Simulation summary

* AgCuGa$_2$Se$_4$ (I-4): MACE-MPA-0 (machine-learned potential) volume per atom 24 Å^3/atom
* anatase HfO$_2$, ε$_{biax}$ = -2% in the (001) plane: PBE0@PBE computed lowest direct band-gap energy E$_{dir}$ 7.486 eV; vs experimental value: unstrained HfO2 (phase not stated): smallest direct gap 5.9 eV
* Pb$_2$SeSnTe$_2$ (P-3m1): PET-OMat-S (machine-learned potential) formation enthalpy -0.4 eV atom⁻¹
* W2MoS4Se2, sheet, +4% biaxial strain in its plane: HSE06@PBE computed band gap 1.5 eV
* ordered Zr$_{0.5}$Ti$_{0.5}$SnS$_4$, 2D sheet, under an in-plane biaxial strain of +1.5%: HSE06 computed lowest direct band-gap energy E$_{dir}$ 1.069 eV
* InGaAsSb (Pmm2), +2.4% uniaxial strain along [100]: PBEsol energy difference ΔE with respect to the unstrained lattice 3.555 meV atom⁻¹, stress along the uniaxial loading direction (positive for tension) 1.611 GPa
* ordered GeAs$_{0.5}$P$_{0.5}$, 2D sheet, under an in-plane biaxial strain of +4.5%: HSE06 (remark: doubtful) valence band maximum below the vacuum level 5.7 eV
* Mg$_5$Pb (R32): MACE-MPA-0 (machine-learned potential) formation enthalpy 0.0 eV atom⁻¹
* Al$_2$N$_3$Sc (P3m1): r2SCAN hole conductivity effective mass (directional harmonic mean) 1.846 mₑ
* ordered W$_{0.5}$Mo$_{0.5}$N (P3m1), P3m1 ordering, 12% unlike pairs: r2SCAN ρ$_{calc}$ 12.65 g cm⁻³, mean nearest-neighbour distance 2.161 Å, a-axis lattice constant 2.846 Å, c lattice constant 23.04 Å
* L12 Fe$_3$Ga, treated as non-magnetic: LDA DOS within ~0.4 eV of E$_F$ 2.154 states/eV per atom, relative energy vs. the run started from ferromagnetic order 271.9 meV per Fe atom
* InAuO (P4/mmm): PBE formation enthalpy 0.0 eV atom⁻¹